In8Ga5Sn (I-4, No. 82)
functional: DFT-r2SCAN
indium 5s occupation number per atom: 1.2
band center ε_5s − E_F of occupied In states: -4.72 eV
indium 5p occupation number per atom: 1.7
band center ε_5p − E_F of occupied In states: -3.96 eV
gallium 4s occupation number per atom: 1.3
band center ε_4s − E_F of occupied Ga states: -5.46 eV

LaRh2GeBi (P4/nmm, No. 129)
functional: DFT-r2SCAN
germanium 4s occupation number per atom: 1.3
band center ε_4s − E_F of occupied Ge states: -8.93 eV
germanium 4p occupation number per atom: 2.7
band center ε_4p − E_F of occupied Ge states: -3.08 eV
bismuth 6s occupation number per atom: 1.6
band center ε_6s − E_F of occupied Bi states: -11.65 eV